With HISS, we obtain for Cs2ZnSn (Cmcm) a bulk modulus B<sub>0</sub> of 12 GPa.
With PET-OMAD-S (machine-learned potential), we obtain for CdPbTe<sub>2</sub> (No. 166) a bulk modulus B<sub>0</sub> of 45 GPa.
Calculations on As<sub>2</sub>TeSeCl<sub>2</sub> (No. 2) with r²SCAN+D3(BJ) yield a bulk modulus B<sub>0</sub> of 18 GPa.
With DFT-PBEsol, we obtain for ordered PbSi<sub>0.5</sub>Ge<sub>2.5</sub> (No. 8) a bulk modulus B<sub>0</sub> of 53 GPa.